Simulation summary

formula & symmetry & case & functional & remark & highest Γ-point phonon frequency [cm^-1] \\
\hline
tetragonal PrNiSi & P4/nmm, #129 & - & SevenNet-0 (machine-learned potential) & without LO-TO splitting & 304 \\
orthorhombic magnesium cyanamide (MgCN$_2$) & Pnma, #62 & under an applied pressure of 1.5 GPa & r2SCAN & without LO-TO splitting & 2180 \\
CdZnHg2STe3 & Amm2 & -2.4% biaxial strain in the (001) plane & r2SCAN & without LO-TO splitting & 235 \\
Tl2O2ClI & Pmm2 & +3.6% biaxial strain in the (001) plane & r²SCAN+D3(BJ) & without LO-TO splitting & 483 \\
hexagonal CuYSn & P6$_3$mc, #186 & - & HSE06 & without LO-TO splitting & 197 \\
Cu2HfS3 & P21/m & - & r2SCAN & without LO-TO splitting & 397 \\
monoclinic MgNbVO$_2$F$_8$ & Cm, #8 & - & r²SCAN+D3(BJ) & without LO-TO splitting & 1123 \\
monoclinic Mg$_5$VO$_6$ & C2/m, #12 & - & PBEsol & without LO-TO splitting & 559 \\